DFT results

OFR2 run on Ba2TaNO3 in Cmcm, orthorhombic finished: volume = 16.0 Å³/atom
HSE06 hybrid DFT run on La2RhNiB2N2 in P-4m2 finished: compression modulus = 169 GPa
HISS run on cubic MgO2, -1.5% biaxial strain in the (001) plane (remark: without LO-TO splitting) finished: top zone-centre optical mode = 1061 1/cm
MACE-MPA-0+D3(BJ) (machine-learned potential) run on MgSnO3 in P21/m, -3% biaxial strain in the (001) plane (remark: without LO-TO splitting) finished: top zone-centre optical mode = 734 1/cm
HSE06 hybrid DFT run on LaNi2B2C in I4/mmm, tetragonal (remark: without LO-TO splitting) finished: top zone-centre optical mode = 1291 1/cm
rVV10 run on NbBSe in R-3m, rhombohedral finished: second-order elastic constant C33 = 80.60 GPa, second-order elastic constant C44 = 19.10 GPa, ν_VRH = 0.242
PET-MAD-S 1.6 (machine-learned potential) run on Sr2Ag3Al in Cm finished: compression modulus = 41 GPa
HSE06 hybrid DFT run on InB3P2As2 in Cm, monoclinic finished: enthalpy of formation = -0.04 eV per atom
B3LYP run on Mg2BN2I in C2/c, monoclinic finished: calculated smallest valence-to-conduction band gap at the same k-point = 5.008 eV, polycrystalline shear modulus in the Voigt-Reuss-Hill approximation = 36.82 GPa, Hill Young's modulus EH = 93.46 GPa, ν_VRH = 0.269, longitudinal wave speed cL in a polycrystal = 5.761 km s⁻¹, speed of sound (shear waves, polycrystal) = 3.238 km s⁻¹
DFT (PBEsol) run on BaCdB2O5 in C2, monoclinic finished: compression modulus = 48 GPa
DFT-LDA run on BaZnAl3 in I4mm finished: enthalpy of formation = -0.28 eV per atom
HSE06 hybrid DFT run on W2InGaO8 in Imm2, orthorhombic (remark: doubtful: a missing or small moment may come from starting with too little spin, or none) finished: near-Fermi-level density of states (DOS, window half-width ≈ 0.4 eV) = 0.303 states/eV per atom